Calculated properties

Within r²SCAN, of the electrons alone, at long wavelengths, KAsS₂ [Cc, #9] is found to have an optical birefringence of 0.706.